Computed values

crystal & space group & functional & remark & result \\
\hline
orthorhombic Cu$_{2}$HgSnS$_{2}$Te$_{2}$ & Fmm2, no. 42 & SCAN+rVV10 & - & volume 25 Å³ per atom \\
rhombohedral Y$_{4}$HfZr$_{3}$O$_{14}$ & R$\bar{3}$m, no. 166 & SevenNet-0+D3(BJ) (machine-learned potential) & without LO-TO splitting & top optical phonon 784 cm⁻¹ \\
trigonal Ga$_{3}$AlNAs$_{3}$ & P3m1, no. 156 & DFT-r2SCAN & - & energy of formation -0.3 eV per atom \\
thortveitite (scandium pyrosilicate) & - & DFT-HSE06 & - & calculated smallest direct gap 6.554 eV; hole mass (harmonic mean over directions) 2.944 m_e \\
cubic Zr$_{3}$TiN & Pm$\bar{3}$m, no. 221 & DFT-r2SCAN & - & density 6.120 g/cm³; mean distance to the nearest neighbour 2.436 Å; lattice constant a 4.499 Å; mean distance from the N site to its 6 nearest neighbours 2.249 Å \\
Pb5CdSe6 & C2/m & EV93 & - & hole mass (harmonic mean over directions) 0.486 m_e \\
hexagonal Y$_{3}$Pt$_{2}$Au$_{3}$ & P$\bar{6}$2m, no. 189 & DFT-r2SCAN & - & energy of formation -1.1 eV per atom \\
Au6InSb & I4/mmm & DFT-r2SCAN & without LO-TO splitting & top optical phonon 160 cm⁻¹ \\